| compound | space group | case | method | remark | result |
|---|---|---|---|---|---|
| Sc$_5$AuAg$_4$ | P4/mmm | - | PET-OMat-S (machine-learned potential) | without LO-TO splitting | maximum zone-center phonon frequency (no LO-TO splitting) 209 cm⁻¹ |
| IrCu4Ag | P3m1 | +3% uniaxial strain along [11-20] | r²SCAN | - | cell volume per atom 13.2 Å3/atom |
| CdSnSTe | I-4m2 | - | GGA-PBEsol | - | cell volume per atom 25.2 Å3/atom |
| Ti$_3$Mo$_4$ | I4/mmm | - | EAM (force field) | without LO-TO splitting | maximum zone-center phonon frequency (no LO-TO splitting) 284 cm⁻¹ |
| stibivanite (Sb$_2$VO$_5$) | C2/c | no spin | r²SCAN | - | energy relative to the ferromagnetically initialized configuration 475.2 meV per V atom |
| BaSrS$_2$O$_8$ | P$\bar{3}$m1 | - | SevenNet-0 (machine-learned potential) | - | formation energy from the elements -2.25 eV/atom |
| Sr$_3$Ta$_2$TiO$_9$ | P$\bar{3}$m1 | - | r2SCAN+D3(BJ) | - | cell volume per atom 12.7 Å3/atom |
| C$_{20}$H$_{16}$Br$_4$FeS$_8$Se$_8$ | P$\bar{1}$ | +1% uniaxial strain along [010] | r2SCAN+D3(BJ) | - | magnetization M 0.08 Bohr magnetons per atom |
| S4 V1 W1 | #35 | - | LDA | - | electronic density of states near the Fermi level (within about 0.2 eV) 0.481 states/eV per atom |
| RbMgP | P4/nmm | - | r²SCAN | - | CBM effective mass 0.21 mₑ |
| Ta$_3$W$_3$Mo$_2$ | Cmm2 | - | MACE-MPA-0 (machine-learned potential) | without LO-TO splitting | maximum zone-center phonon frequency (no LO-TO splitting) 219 cm⁻¹ |
| ScHfIn | P4/nmm | - | SG4 | - | cell volume per atom 22.9 Å3/atom |